formula, symmetry, method, "E_mix (ref. NaCd₂GaO₄ and NaZn₂GaO₄, both I4̄2m) [meV atom⁻¹]"
NaZnCdGaO₄, I4̄, r2SCANh+SOC, -7.222